Q: What does DFT-HSE06 give for Fe2RuNi2Cu [C2, no. 5] (remark: doubtful: it includes the strain energy of another functional's geometry)?
A: The energy of mixing ΔE_mix (reference states: Ru3Ni2Cu and Fe3Ni2Cu, both in space group C2) is 27.03 meV per atom.

Q: What does DFT-PBEsol give for ZrFeNi4 [F-43m, no. 216]?
A: The average DOS within approximately ±0.4 eV of the Fermi level is 1.144 states/eV per atom, the spin polarization P close to the Fermi level is -58.41 % and the maximum atom-resolved spin moment is 2.765 μB.

Task: estimate the HISS result for the Pb2CdSeTe2(110) surface [C2/m, no. 12] (8.3 Å thin film).
Answer: CBM depth below vacuum 3.36 eV

Q: What does optPBE-vdW give for the Y3PtIn3Sn2(10-10) surface [P-62m, no. 189] (6.5 Å thin film) (remark: doubtful: it includes the strain energy of another functional's geometry)?
A: The E_surf is 0.78 J m⁻².

Task: estimate the MVS result for Bi3Sb2Te2 [C2/m].
Answer: average DOS within approximately ±0.2 eV of the Fermi level 0.227 states/eV per atom

Q: What does DFT-HSE06 give for the (110) surface of Au5In [P2/m] (5.7 Å film) (remark: doubtful: the cells may differ in a second way, such as a distortion that only some of them made, so their differences needn't come from the stated change)?
A: The electron work function is 4.82 eV.

Q: What does DFT-HSE06 give for the AgAs2(110) surface [P21/c, no. 14] (11.9 Å thin film)?
A: The computed bandgap is 0.00 eV.

Q: What does DFT-PBEsol give for YRuSi [P4/nmm, no. 129]?
A: The average DOS within approximately ±0.2 eV of the Fermi level is 0.674 states/eV per atom, the Voigt–Reuss–Hill shear modulus is 62.62 GPa, the E_VRH is 158.6 GPa, the C11 is 220.3 GPa, the C12 is 76.93 GPa and the C13 is 72.22 GPa.

Q: What does DFT-PBEsol give for the PbS2(110) surface [Pa-3, no. 205] (9.7 Å thin film)?
A: The computed min. direct gap is 1.210 eV.

Task: estimate the DFT-PBEsol result for a neutral N vacancy defect (Vac_N) (site 4 of 4) in ordered YIn0.5Al0.5N2 [Pm, no. 6] (32-atom host supercell) (remark: doubtful: the moment doesn't fit the electron count, so bands are partly filled on this k-mesh).
Answer: net magnetic moment of the simulation cell (spin only) 0.784 μB and maximum atom-resolved spin moment 0.091 μB

Task: estimate the DFT-HSE06 result for a neutral Cd vacancy in CdZn2O3 [Cc] (36-atom cell, from the pure elements) (remark: doubtful: it includes the strain energy of another functional's geometry).
Answer: E_f 5.91 eV

Task: estimate the r2SCAN+rVV10 result for the Nb2RuSi2(100) surface [P4/mbm, no. 127] (9.1 Å thin film).
Answer: computed bandgap 0.00 eV

Task: estimate the HSE03 result for a Cd-for-Y substitution (Cd_Y) (site 1 of 2) in cubic Y2O3 [Ia-3, no. 206] (site fraction 1/16).
Answer: computed largest eigenvalue gap in the neighborhood of the Fermi level 4.508 eV, computed HOMO-LUMO gap 0.000 eV, net magnetic moment of the simulation cell (spin only) 1 μB and maximum atom-resolved spin moment 0.144 μB
Experimentally, undoped Y2O3 (cubic, Ia-3) has a band gap of 5.6 eV.

Task: estimate the PET-MAD-S 1.6 (machine-learned potential) result for FrLi2AgS2 [C2/m, no. 12].
Answer: elastic-constant Debye temperature TD 120.8 K

Task: estimate the r2SCAN+rVV10 result for ordered MoSe0.5Te1.5 [C2/m, no. 12] (remark: doubtful).
Answer: electron effective mass 0.58 mₑ

Task: estimate the r2SCAN+D3(BJ)-ATM result for a neutral F interstitial in Ba2CuWO6 [I4/mmm] (30-atom cell).
Answer: net magnetic moment of the simulation cell (spin only) 2 μB and maximum atom-resolved spin moment 0.558 μB